Calculated properties

According to rev-vdW-DF2, an adlayer of CH2CHCHCH2 on Rh(100) (1.16 nm² cell) (remark: at best metastable in rev-vdW-DF2; a forced packing, past saturation) has an average chemisorption or physisorption energy per adsorbate at 4.3 per nm², negative if bound of -1.54 eV.